When wurtzite aluminium arsenide (P6_3mc) is calculated with GGA-PBE, the calculated largest Eg near the Fermi energy is 1.675 eV and the calculated energy gap between occupied and unoccupied states is 1.675 eV. In the lab, AlAs (F-43m) shows a band gap of 2.17 eV (indirect, approximate).